Calculated properties

Compound	Symmetry	Case	Theory	Remark	E<sub>onset</sub> (α = 10 μm⁻¹) [eV]	R at 589 nm [%]	n at 589 nm	k (589 nm)	n at 193 nm	k (193 nm)	experimental value
CdSc<sub>2</sub>SnO<sub>6</sub>	R3	uniaxial [0001] strain of +1%, laterally clamped	HSE06	-	5.235	11.25	2.009	0.000	2.631	0.548	-
InAl3Se4	P63mc	-	SCAN	-	3.007	23.84	2.908	0.017	1.873	2.455	-
Yb4Sb2O	I4/mmm	on the lattice of Yb4As2O	r2SCAN+D4	-	1.875	32.64	3.479	0.774	1.814	1.804	-
tetragonal Bi<sub>4</sub>Ti<sub>3</sub>O<sub>12</sub>	-	P = 7.5 GPa	TASK	-	4.303	18.78	2.530	0.000	2.633	1.415	Bi4Ti3O12 (phase not stated) at ambient pressure: refractive index 2.6725 (at 589 nm)
Ni2In-type CaH<sub>2</sub>	-	relaxed from Cmcm	LDA	-	2.216	25.15	2.966	0.348	1.078	1.478	-
4H-SnS2	P63mc	-1% uniaxial strain along [11-20]	HSE06+D3	-	3.756	20.37	2.645	0.000	2.869	1.853	unstrained SnS2 (P-3m1): refractive index 2.16 (at 589 nm, least principal value)
BiTaS<sub>4</sub>	Pnna	-	PBEsol	-	1.028	53.80	3.779	3.143	1.561	1.633	-
stannite Cu2ZnGeS4	-	uniaxial strain ∥ [001]: +1%	PBEsol	-	1.448	26.86	2.958	0.716	2.397	2.002	unstrained Cu2ZnGeS4 (phase not stated): refractive index 2.65 (at 886 nm, at photon energy 1.4 eV)
orthorhombic GeS	Pnma	-	LDA	doubtful: it relaxed to a cell whose proportions differ from the given one's by over 8%	1.524	50.27	5.263	1.762	1.271	2.692	refractive index 3.267 (at 589 nm)
LiAgCrO4	I-4	+3.6% uniaxial strain along [001]	HSE06	-	3.519	11.39	2.019	0.000	1.940	0.698	-
4H-ZnS	P6<sub>3</sub>mc	-0.5% (11-20) biaxial strain	v2-sregTM	-	3.835	19.94	2.614	0.000	2.452	2.159	unstrained ZnS (β, cubic, F-43m): refractive index 2.368 (single crystal, at 589 nm)
AgH<sub>2</sub>OCl	Pmma	-	r2SCAN+D4	-	4.423	9.403	1.885	0.002	1.978	0.570	-
Li<sub>6</sub>Pb<sub>4</sub>TaNbN<sub>8</sub>	C2	-	HSE06	-	2.973	26.32	3.107	0.000	2.155	2.277	-
Hg<sub>2</sub>GeTe<sub>4</sub>	I-42m	-	MS0	-	1.460	35.27	3.401	1.284	1.544	1.803	-
Sr<sub>3</sub>ZnO<sub>4</sub>	Amm2	constrained to the Ba<sub>3</sub>ZnO<sub>4</sub> lattice	HSE06	-	3.977	7.872	1.780	0.000	2.011	0.502	-
Ga8N2AsP3Sb2	C2	-	r2SCANh	-	2.555	33.73	3.766	0.135	1.895	2.576	-
Th<sub>4</sub>N<sub>2</sub>As<sub>2</sub>SO	C222	-	HSE06	-	1.877	33.15	3.619	0.566	1.766	1.896	-
Zr<sub>2</sub>Pd<sub>2</sub>InP	I-42d	+2.25% (100) biaxial strain	r2SCAN	-	1.286	50.43	4.716	2.320	1.884	2.419	-
Hg3CdS4	P-43m	-	GW (G₀W₀@HSE06)	-	1.977	22.91	2.732	0.497	2.529	1.160	-
ZnGa<sub>2</sub>SnO<sub>6</sub>	R3	-	HSE06	-	5.217	9.665	1.902	0.000	2.134	0.276	-
MgCu<sub>2</sub>SiTe<sub>3</sub>S	Pc	-	r2SCAN	-	2.220	30.71	3.448	0.346	1.920	2.044	-
Cs2TlCl5	I4mm	-	B3PW91	-	4.384	6.798	1.705	0.000	2.142	0.644	-
PbZrO<sub>3</sub>	Amm2	-	TASK	-	5.299	14.19	2.209	0.000	3.096	1.224	PbZrO3 (Pbam): refractive index 2.2 (at 589 nm, greatest principal value)
alpha-TeO2	P41212	+1% biaxial strain in the (001) plane	DD-RSH-CAM	-	5.064	13.59	2.168	0.000	2.661	1.279	unstrained TeO2 (P41212): refractive index 2.26 (at 633 nm)